{"formula": "wurtzite GaN", "xc": "DFT-PBEsol", "a [angstrom]": 3.183, "lattice parameter c [angstrom]": 5.185, "density ρ [g/cc]": 6.113, "average nearest-neighbor distance ⟨d_NN⟩ [angstrom]": 1.946, "minimum distance from N to its nearest neighbors [angstrom]": 1.946, "distance from nitrogen to the furthest atom in its first coordination sphere [angstrom]": 1.953, "measured": "a = 3.189, c = 5.185 Å (wurtzite, 298 K), density = 6.1 g/cm³ (hexagonal, 293 K)"}
{"formula": "SiGe", "sg": "P-6m2", "case": "+3.6% biaxial strain in the (0001) plane", "xc": "DFT-PBE", "strain energy [meV atom⁻¹]": 30.69, "mean in-plane stress σ_∥ (positive = tensile) [GPa]": 5.663}